Crystal & Symmetry & Theory & Remark & ΔE_f [eV per atom] & experiment \\
\hline
Mo9TiTa2 & Immm, #71 & DFT (PBEsol) & - & -0.1 & - \\
Rb3NbSe4 & I-43m & r2SCAN-L & - & -1.3 & - \\
ZnCdSi2As4 & I-4, #82 & WC & doubtful: it includes the strain energy of another functional's geometry & -0.1 & - \\
Ga2In2P2SbAs & P2, #3 & DFT (PBEsol) & - & -0.2 & - \\
Au2Ag2TeSe & Cmm2, #35 & MACE-MPA-0+D3(BJ) (machine-learned potential) & - & 0.0 & - \\
Zn2SnSeS3 & Cm & PET-MAD-S 1.6+D3(BJ) (machine-learned potential) & - & -0.8 & - \\
PtRhMoW & Pmmm, #47 & PET-OMAD-S (machine-learned potential) & - & -0.2 & - \\
Sc3As2 & R-3m, #166 & PBEsol+SOC & doubtful: it includes the strain energy of another functional's geometry & -1.0 & - \\
SnGe3Si8 & P3m1, #156 & DFT-LDA & - & 0.1 & - \\
Mg4SrLa & F-43m, #216 & mBEEF & - & -0.1 & - \\
InCu2N & R-3m, #166 & r2SCAN+SOC & - & 0.5 & - \\
AlIn3Sb4 & Amm2, #38 & DFT (PBEsol) & - & -0.1 & - \\
Mg4Na2Cs2AsP3 & I4mm, #107 & MS2 & doubtful: it includes the strain energy of another functional's geometry & -0.7 & - \\
IrLa & P63/mmc, #194 & rSCAN & - & -0.8 & - \\
calcium difluoride (CaF2) & Pnnm, #58 & r2SCAN+D3(BJ) & doubtful: it includes the strain energy of another functional's geometry & -4.2 & CaF2 (Fm-3m): formation enthalpy = -290 kcal/mol (298 K) \\
In2LaCsBr6 & R3, #146 & r2SCAN meta-GGA & - & -1.7 & - \\
strontium yttrium niobate (Sr2YNbO6) & C2/m, #12 & BEEF-vdW & - & -3.2 & - \\
Zn4Te3O & P-43m & rVV10 & - & -0.5 & - \\
WMoTa10 & P-1, #2 & PET-OMat-S (machine-learned potential) & - & 0.0 & - \\
aluminium antimonide (AlSb) & Pa-3, #205 & r2SCAN+D4 & - & -0.1 & AlSb (cubic, F-43m): formation enthalpy = -50.2 kJ/mol (298 K) \\
Ga2In3P3Sb2 & R3m, #160 & MACE-MPA-0 (machine-learned potential) & - & -0.1 & - \\
LiScSnPbO6 & R3 & DFT-LDA & doubtful: it includes the strain energy of another functional's geometry & -2.3 & - \\
CaIrN & P42/mmc & r2SCAN+SOC & - & -0.7 & - \\
In3Fe & P42/mnm, #136 & DFT (PBEsol) & - & 0.0 & - \\
CaZnHf2O6 & Imm2 & DFT-LDA & doubtful: it includes the strain energy of another functional's geometry & -3.3 & - \\
Ga6AlP3Bi4 & R3m, #160 & DFT (PBEsol) & - & 0.0 & - \\
2H-AuAlO2 & P63/mmc & r2SCAN meta-GGA & - & -2.1 & - \\
ZnPt2Mg3Si2 & P3m1, #156 & DFT (PBEsol) & - & -0.6 & - \\
TaSc2LiO6 & P21/c, #14 & DFT-LDA & doubtful: it includes the strain energy of another functional's geometry & -3.5 & - \\
AlNO4 & P21, #4 & MACE-MPA-0 (machine-learned potential) & - & -1.1 & - \\
Cs2Na2STe & P4mm & PET-OMat-S (machine-learned potential) & - & -1.0 & - \\
ZnFe6Si & P4/mmm, #123 & DFT-LDA & doubtful: it relaxed to a cell whose proportions differ from the given one's by over 8% & -0.2 & - \\